Simulation summary

| Crystal | Symmetry | Case | Theory | Result |
|---|---|---|---|---|
| Al2PAs | P-6m2 | Si substituting for As, 1 in 9 | r²SCAN | substitution energy 1.64 eV |
| RbKCdO2 | I4mm, #107 | - | PBEsol | lowest optical phonon at the zone centre (negative if imaginary) 64.76 cm⁻¹; mean electronic relative permittivity 3.251; long-wavelength refractive index (mean over directions) 1.803 |
| Hf3ZrSe6Te2 | Cm | - | rVV10 | volume 27.4 Å³ per atom |
| KTaN2 | I-42d, #122 | - | PBEsol | volume 18.1 Å³ per atom |
| CsCuBi2S4 | Cmcm, #63 | - | DD-RSH-CAM | calculated widest gap near the Fermi level 1.281 eV; calculated gap between filled and empty levels 1.281 eV |
| MoVS2Se2 | P-6m2, #187 | neutral Se_S defect, 24-atom supercell, elemental reference states | rVV10 | defect formation energy 0.47 eV |
| V3B4 | C2/m, #12 | - | HISS | density of states within about 0.4 eV of the Fermi level 0.276 states/eV per atom |
| Ni7Cu2(11-20) | P-31m, #162 | 8.5 Å thin film | r²SCAN | net moment 0.54 μB per atom |